DFT results

[CAM-B3LYP] SrRuP2O8 (C2/m), N substituting for O (site 1 of 3), 3.12% N: calculated largest eigenvalue gap in the neighborhood of the Fermi level = 5.381 eV, calculated highest occupied to lowest unoccupied eigenvalue gap = 5.381 eV, M_tot per cell = 7 Bohr magnetons, highest spin magnetic moment among all atomic sites = 1.340 Bohr magnetons
[r²SCAN] C8Mg15Pd (F-43m) (remark: doubtful: the moment doesn't fit the electron count, so bands are partly filled on this k-mesh): calculated largest eigenvalue gap in the neighborhood of the Fermi level = 1.159 eV, calculated highest occupied to lowest unoccupied eigenvalue gap = 0.000 eV
[HSEsol] Cd3Mg2Se2Te3 (Imm2), neutral Cd vacancy (site 1 of 3), periodic cell with 30 atoms (remark: doubtful: the moment doesn't fit the electron count, so bands are partly filled on this k-mesh): calculated largest eigenvalue gap in the neighborhood of the Fermi level = 1.128 eV, calculated highest occupied to lowest unoccupied eigenvalue gap = 0.000 eV, M_tot per cell = 1.5 Bohr magnetons, highest spin magnetic moment among all atomic sites = 0.290 Bohr magnetons
[HSE06] AlGa5InSb7 (Cm): calculated largest eigenvalue gap in the neighborhood of the Fermi level = 0.779 eV, calculated highest occupied to lowest unoccupied eigenvalue gap = 0.779 eV
[HSE06] Ba2WO3F4 (Cc), Br substituting for F (site 3 of 4), 1 in 16: calculated largest eigenvalue gap in the neighborhood of the Fermi level = 4.129 eV, calculated highest occupied to lowest unoccupied eigenvalue gap = 4.129 eV
[HSE06] Al2Ca3P4 (C2/c): calculated largest eigenvalue gap in the neighborhood of the Fermi level = 1.939 eV, calculated highest occupied to lowest unoccupied eigenvalue gap = 1.939 eV
[HSE06] AuBa2N (R-3m), N-site Ge, 1 of 13 replaced: calculated largest eigenvalue gap in the neighborhood of the Fermi level = 0.590 eV, calculated highest occupied to lowest unoccupied eigenvalue gap = 0.590 eV, M_tot per cell = 1 Bohr magnetons, highest spin magnetic moment among all atomic sites = 0.458 Bohr magnetons
[HSE06] Ag3PTe4 (Pmn21) (remark: doubtful): calculated largest eigenvalue gap in the neighborhood of the Fermi level = 0.752 eV
[LDA] LuO4Ta (P2/c), Lu-site Ir, 1 of 4 replaced: calculated largest eigenvalue gap in the neighborhood of the Fermi level = 1.647 eV, calculated highest occupied to lowest unoccupied eigenvalue gap = 1.647 eV
[HSE06] Cs2TaSBr5 (I4mm), Cl substituting for Br (site 2 of 2), 1 in 20: calculated largest eigenvalue gap in the neighborhood of the Fermi level = 2.897 eV, calculated highest occupied to lowest unoccupied eigenvalue gap = 2.897 eV
[LDA] InNH5OF4 (P-1), neutral H vacancy (site 2 of 5), 24-atom cell: calculated largest eigenvalue gap in the neighborhood of the Fermi level = 3.472 eV, calculated highest occupied to lowest unoccupied eigenvalue gap = 0.802 eV
[HISS] Ba4O10Zr3 (I4/mmm), Ba-site Cs (9-fold site), 1 of 8 replaced: calculated largest eigenvalue gap in the neighborhood of the Fermi level = 3.965 eV, calculated highest occupied to lowest unoccupied eigenvalue gap = 0.000 eV, M_tot per cell = 1 Bohr magnetons, highest spin magnetic moment among all atomic sites = 0.485 Bohr magnetons
[HSE06] HfO2 (P42/nmc), Fe substituting for Hf, 6.25% Fe: calculated largest eigenvalue gap in the neighborhood of the Fermi level = 2.136 eV, calculated highest occupied to lowest unoccupied eigenvalue gap = 2.136 eV, M_tot per cell = 4 Bohr magnetons, highest spin magnetic moment among all atomic sites = 3.384 Bohr magnetons; vs expt.: undoped HfO2 (phase not stated): band gap = 5.8 eV
[BEEF-vdW] CoB2O4 (C2/c) (remark: not the ground state; doubtful): calculated largest eigenvalue gap in the neighborhood of the Fermi level = 2.324 eV
[HSE06] O4SiZn2 (R-3): calculated largest eigenvalue gap in the neighborhood of the Fermi level = 4.833 eV, calculated highest occupied to lowest unoccupied eigenvalue gap = 4.833 eV; vs expt.: band gap = 5.4 eV (willemite)
[r²SCAN+D4] Cd3S4Se3Zn4 (R3m), neutral Cd vacancy (site 3 of 3), periodic cell with 42 atoms (remark: doubtful: the moment doesn't fit the electron count, so bands are partly filled on this k-mesh): calculated largest eigenvalue gap in the neighborhood of the Fermi level = 1.396 eV, calculated highest occupied to lowest unoccupied eigenvalue gap = 0.000 eV
[HSE06] Br6GeTlY (P312), neutral Br vacancy, periodic cell with 27 atoms: calculated largest eigenvalue gap in the neighborhood of the Fermi level = 1.728 eV, calculated highest occupied to lowest unoccupied eigenvalue gap = 1.715 eV, M_tot per cell = 1 Bohr magnetons, highest spin magnetic moment among all atomic sites = 0.394 Bohr magnetons
[HSE06] Al4BaS6Se (P1), pair in the far arrangement: calculated largest eigenvalue gap in the neighborhood of the Fermi level = 3.968 eV, calculated highest occupied to lowest unoccupied eigenvalue gap = 3.968 eV
[r²SCAN] In5AlAs6 (Pm): calculated largest eigenvalue gap in the neighborhood of the Fermi level = 0.407 eV, calculated highest occupied to lowest unoccupied eigenvalue gap = 0.407 eV
[HSE06] Cl3InK (R-3): calculated largest eigenvalue gap in the neighborhood of the Fermi level = 3.315 eV, calculated highest occupied to lowest unoccupied eigenvalue gap = 3.315 eV
[HSE06] CrNaSe2 (P-3m1), neutral interstitial Se, periodic cell with 36 atoms: calculated largest eigenvalue gap in the neighborhood of the Fermi level = 1.439 eV, calculated highest occupied to lowest unoccupied eigenvalue gap = 1.439 eV, M_tot per cell = 27 Bohr magnetons, highest spin magnetic moment among all atomic sites = 3.195 Bohr magnetons
[r²SCAN] Cd2SeTe (Pmn21), I substituting for Te, 12.5% I: calculated largest eigenvalue gap in the neighborhood of the Fermi level = 0.923 eV, calculated highest occupied to lowest unoccupied eigenvalue gap = 0.000 eV
[r²SCAN+rVV10] Br3NbO (P-421m), neutral Nb vacancy, periodic cell with 40 atoms: calculated largest eigenvalue gap in the neighborhood of the Fermi level = 0.915 eV, calculated highest occupied to lowest unoccupied eigenvalue gap = 0.915 eV
[HSE06+D3(BJ)] anorpiment (As2S3), As-site Zn (site 1 of 4), 1 of 16 replaced: calculated largest eigenvalue gap in the neighborhood of the Fermi level = 2.507 eV, calculated highest occupied to lowest unoccupied eigenvalue gap = 0.000 eV; vs expt.: undoped As2S3 (amorphous, glass): band gap = 2.5 eV